compound & symmetry & case & method & remark & result \\
\hline
NH2/H-terminated AlN(10-10) (one NH2 on each surface Al, one H on each surface N) & - & band of the symmetric N-H stretch of NH2 bonded to Hf (2 modes per cell) at the reacting site after the step N-H* + N-Hf(NH2)3* → (N)2Hf(NH2)2* + NH3 (earlier: HfCl4 binds at N-H and loses Cl as HCl, then NH3 replaces the grafted group's Cl with NH2, releasing HCl (three times)), computational cell 0.9 nm² in area & r2SCAN+rVV10 & the product may have lower forms & harmonic wavenumber (intensity-weighted mean) 3469 cm-1; anharmonic wavenumber (Morse estimate) 3309 cm-1; harmonic wavenumber with D in place of H 2508 cm-1 \\
hydroxylated α-cristobalite SiO2(101) (single silanols, 4.9 OH/nm²) & - & surface O atom (bonded to Si, and to Si of the adsorbate; level with the adsorbate-free surface's top heavy atom) beside the adsorbed product of the step O-SiH2(NHtBu)* + O3 → O-SiH(NHtBu)(OOOH)* (earlier: SiH2(NHtBu)2 binds at O-H and loses NHtBu as tBuNH2), adsorbed at an areal density of 0.61/nm² & PBEsol ΔSCF on r2SCAN+rVV10 geometries & its lab check passed, but had no case like this; the product may have lower forms & core-level O 1s binding energy (from the vacuum level of the adsorbate-free surface, calibrated to one measured line) 538.03 eV; core-level O 1s binding-energy shift (relative to the substrate's own line) 0.09 eV \\
post-reaction complex for the gas-phase silyl transfer ReCl5 + Si2H6 → Re(SiH3)Cl4 + SiH3Cl & - & spin triplet & ωB97M-V//ωB97X-D3(BJ) (ωB97X-V for some structures) & not checked against measurements; strong spin-orbit coupling is left out & enthalpy at 298 K relative to the separated reactants -104.3 kJ/mol \\
α-Al2O3 & R-3c & Y on Al's site next to Y on Al's site, charge -1, spin 1/2, about C1 symmetry, nucleus: Al with 6 O at 1.79 to 2.05 Å, 4.91 Å from the atom with the most spin & PBEsol on HSE06 geometries & - & quadrupole coupling eQVzz/h of ²⁷Al -11.5 MHz; net spin on the atom (in its Voronoi cell) 0.010 electrons \\
orthorhombic (Pca2_1) ZrO2(111) ferroelectric capacitor with Ru(0001) electrodes at zero bias & - & 6 cation planes thick, hcp Ru strained to fit the film, abrupt single-domain model, polarization counted from cubic fluorite, with 1/2 O added and 1/2 H added for each outermost cation at its top interface, polarized away from the top interface, at the interface that the polarization points away from & r2SCAN+rVV10 & not checked against measurements & distance from the film's outermost cations to the electrode's first plane 3.41 Å; buckling of the electrode's first plane 0.25 Å; Bader charge of the nearer half of the electrode 4.77 e/nm²; mean Bader charge of the film's outermost H 0.16 e; mean Bader charge of the film's outermost O -1.21 e; greatest height of the film's H beyond its outermost cations 2.41 Å \\
Langmuir–Hinshelwood step Rh(CH2CHCH2)(CO)2* + H* → Rh(CO)2* + CH3CHCH2* on the (111) surface of Rh precovered with 9.9 H per nm² & - & slab area 1.01 × 10⁻¹⁴ cm² per cell & r2SCAN+rVV10//rev-vdW-DF2 & the same calculation in rev-vdW-DF2 missed its lab check on clean surfaces' barriers; the saddle has no imaginary mode on a rigid slab; the barrier may be too low, as DFT didn't follow the whole path; DFT didn't follow the whole path; the saddle is mainly another motion than the bond's breaking; the slab's lower magnetic state isn't used & activation barrier from the separately adsorbed reactants 1.64 eV \\
gaseous Hf(OMe)4(OMe2) & - & name: (dimethyl ether)tetramethoxohafnium & ωB97M-V without VV10//ωB97X-D3(BJ) & not checked against measurements & mean static electronic polarizability 21.0 Å³ \\
a Si dangling bond (backed by two Si and one O) near the interface of Al-doped HfO2/SiO2 on Si(001) & - & 0.4 Å into the Si from interface 4, the lower (001) face of Si against SiO2, total charge 0, reaction: Si• + H2 → Si-H + H & HSE06 hybrid DFT & one path at one site in one model; the released atom ends up bonded, not free; an end point may not be fully relaxed; this method missed its lab check & energy of the transition state relative to the neutral dangling bond alone and H2 in the gas 1.02 eV; energy of the final state relative to the neutral dangling bond alone and H2 in the gas 0.08 eV \\